First-principles data

ZrTiSi$_{2}$ (space group Cmmm, orthorhombic) by DFT (LDA) => density of states within about 0.2 eV of the Fermi level 0.534 states/eV per atom
HfTiGe$_{2}$ (space group P2$_{1}$/m, monoclinic) by DFT (LDA) (remark: doubtful) => density of states within about 0.2 eV of the Fermi level 0.271 states/eV per atom
FeCoPt (space group C2/m, monoclinic) by DFT (PBEsol) => density of states within about 0.2 eV of the Fermi level 0.939 states/eV per atom, spin polarisation near the Fermi level -61.20 %, largest spin moment on one atom 2.739 μB
HfNbTi2Si4 (space group Pmmm) by TPSS => density of states within about 0.2 eV of the Fermi level 0.563 states/eV per atom
Zr4WC5 (space group R-3m) by RPBE => density of states within about 0.2 eV of the Fermi level 0.231 states/eV per atom
PdAl$_{2}$Sn$_{2}$ (space group P$\bar{3}$m1, trigonal) by DFT (PBEsol) => density of states within about 0.2 eV of the Fermi level 0.418 states/eV per atom
Sc2TlPAs2 (space group P-6m2) by DFT (PBEsol) => density of states within about 0.2 eV of the Fermi level 0.325 states/eV per atom
SnSeTe, nanosheet, biaxially strained in plane by +1.2% by DFT (PBEsol) => density of states within about 0.2 eV of the Fermi level 0.368 states/eV per atom, energy relative to the unstrained cell 2.580 meV/atom, mean in-plane stress, positive in tension 0.796 N/m
NaCl-type LaP by PBEsol+SOC (remark: doubtful) => density of states within about 0.2 eV of the Fermi level 0.110 states/eV per atom
Hf$_{4}$TiN$_{5}$ (space group I4/mmm, tetragonal), (001)-plane biaxial strain: +1% by DFT (LDA) => density of states within about 0.2 eV of the Fermi level 0.359 states/eV per atom, energy relative to the unstrained cell 5.152 meV/atom, mean in-plane stress, positive in tension 7.055 GPa
CsPdIn (space group F$\bar{4}$3m, cubic), under 1.5 GPa by DFT (PBEsol) => density of states within about 0.2 eV of the Fermi level 0.433 states/eV per atom, mean Fermi velocity 3.691 10⁵ m/s
Ti$_{2}$Ag (space group I4/mmm, tetragonal), +3% uniaxial strain parallel to [110] by PW91 => density of states within about 0.2 eV of the Fermi level 0.653 states/eV per atom, mean Fermi velocity 3.519 10⁵ m/s
MnRu2Si (space group Fm-3m), on the lattice of MnCo2Si by DFT (PBEsol) => density of states within about 0.2 eV of the Fermi level 0.524 states/eV per atom, mean Fermi velocity 3.535 10⁵ m/s, spin polarisation near the Fermi level 78.50 %, largest spin moment on one atom 2.552 μB
SnGe$_{7}$ (space group Cm, monoclinic), under 1 GPa by PBE+rVV10L => density of states within about 0.2 eV of the Fermi level 0.041 states/eV per atom
SrHfRu$_{4}$Si$_{4}$ (space group C2/m, monoclinic), (010)-plane biaxial strain: -0.8% by DFT (r2SCAN) => density of states within about 0.2 eV of the Fermi level 0.439 states/eV per atom
Sb$_{4}$As$_{3}$I$_{3}$ (space group C2/m, monoclinic), ε$_{biax}$ = +2% in the (001) plane, all other strains zero by PBE+D3(BJ) => density of states within about 0.2 eV of the Fermi level 0.442 states/eV per atom, energy relative to the unstrained cell 6.448 meV/atom, mean in-plane stress, positive in tension 1.700 GPa